First-principles data

Within HSE06, Nb6TaTi in Amm2, No. 38 (constrained to the TiTaW6 lattice) is found to have a calculated band gap of 0.00 eV.
AgNNi3 in Pm-3m, No. 221 (+3% biaxial strain in (001), no Poisson relaxation) was studied in HSE06, where its calculated band gap equals 0.00 eV.
Within WC, PPtSc in F-43m, No. 216 is found to have a calculated band gap of 0.21 eV.
NiZn5 in R32, No. 155 was studied in LDA, where its calculated band gap equals 0.00 eV.
Within M06-HF, AlGa2N4Sc in I-4, No. 82 (constrained to the ScIn2AlN4 lattice) is found to have a calculated band gap of 9.26 eV.
Within HSE06, HgPbSe2 in Cm, No. 8 (at 4 GPa) is found to have a calculated band gap of 1.18 eV.
Cl2Cs2HfI4 in C2/m, No. 12 was studied in HSE06, where its calculated band gap equals 3.43 eV.
BiCaClMg in R-3m, No. 166 was studied in HSE06+D3, where its calculated band gap equals 1.94 eV.
Cu2HgSiSTe3 in Cm was studied in LDA, where its calculated band gap equals 0.00 eV.
CoN2S2Si2 in C2/m, No. 12 (at 2 GPa) was studied in HSE06, where its calculated band gap equals 2.23 eV.
Ta3In in Pm-3n (at 6 GPa) was studied in HSEsol+SOC, where its calculated band gap equals 0.00 eV.
Within HSE06, AlInMo2O8 in P-3m1, No. 164 is found to have a calculated band gap of 4.09 eV.